First-principles data

Crystal  Symmetry  Theory  Result
BaCuP2O7  P-1  r2SCAN  shortest P–O distance 1.49 Å; shortest Cu–O distance 1.94 Å; shortest Ba–O distance 2.70 Å
TlBaAsS4  P2_1/m  r2SCAN+rVV10  shortest As–S distance 2.14 Å; shortest Ba–S distance 3.13 Å; shortest Tl–S distance 3.22 Å
double perovskite Sr2NdBiO6  -  r2SCAN  shortest Bi–O distance 2.11 Å; shortest Nd–O distance 2.33 Å; shortest Sr–O distance 2.51 Å
Bi4InSe7  P-3m1  r2SCAN+rVV10  shortest Bi–Se distance 2.84 Å; shortest In–Se distance 2.89 Å
Ba2Ru3O10  C2/m  r2SCAN  shortest Ru–O distance 1.77 Å; shortest Ba–O distance 2.67 Å
PrB2O4Cl  P-1  r2SCAN  shortest B–O distance 1.32 Å; shortest Pr–O distance 2.40 Å; shortest B–Cl distance 2.84 Å
Ba3Nb2O2(PO4)4  P-1  r2SCAN  shortest P–O distance 1.51 Å; shortest Nb–O distance 1.75 Å; shortest Ba–O distance 2.73 Å
YbPd2Ge2  I4/mmm  r2SCAN  NN Ge–Ge separation 2.45 Å; shortest Pd–Ge distance 2.50 Å; shortest Yb–Ge distance 3.24 Å
YO(NO3)  Pcca  r2SCAN+rVV10  shortest N–O distance 1.19 Å; shortest Y–O distance 2.20 Å
Ba3AlHO4  Pnma  r2SCAN  shortest Al–O distance 1.76 Å; shortest Ba–O distance 2.63 Å; shortest Ba–H distance 2.83 Å
Ga3SiCN3  Pm  r2SCAN  shortest Si–N distance 1.79 Å; shortest Si–C distance 1.87 Å; shortest Ga–N distance 1.92 Å
Li4RhH4  I4/m  r2SCAN  shortest Rh–H distance 1.70 Å; shortest Li–H distance 1.94 Å
Tb3WO6(BO3)  P6_3  r2SCAN  shortest B–O distance 1.37 Å; shortest W–O distance 1.87 Å; shortest Tb–O distance 2.26 Å
AgGe2As3  Cc  r2SCAN  shortest Ge–As distance 2.40 Å; shortest Ag–As distance 2.53 Å
SnTeSe4  C2/m  r2SCAN+rVV10  shortest Sn–Se distance 2.73 Å; shortest Te–Se distance 2.81 Å
EuVO4  I4_1/amd  r2SCAN  shortest V–O distance 1.71 Å; shortest Eu–O distance 2.36 Å
Tb2Cu(SO4)2(OH)4  P2_1/c  r2SCAN  shortest H–O distance 0.97 Å; shortest S–O distance 1.45 Å; shortest Cu–O distance 1.95 Å; shortest Tb–O distance 2.34 Å
hexagonal ZnIn2S4  P-3m1  r2SCAN+rVV10  shortest Zn–S distance 2.29 Å; shortest In–S distance 2.38 Å
pyrochlore Er2Ru2O7  -  r2SCAN  shortest Ru–O distance 1.99 Å; shortest Er–O distance 2.18 Å
FrAuCl3  I4/mmm  r2SCAN+rVV10  shortest Au–Cl distance 2.31 Å; shortest Fr–Cl distance 3.72 Å
Cu2ZnSiSeS3  Cm  r2SCAN  shortest Si–S distance 2.15 Å; shortest Cu–S distance 2.28 Å; shortest Si–Se distance 2.29 Å; shortest Zn–S distance 2.35 Å
In2(CN2)3  R-3c  r2SCAN  shortest C–N distance 1.22 Å; shortest In–N distance 2.21 Å
VO2(B)  -  r2SCAN+U  shortest V–O distance 1.63 Å
Ga3VO7  R3m  r2SCAN  shortest V–O distance 1.66 Å; shortest Ga–O distance 1.86 Å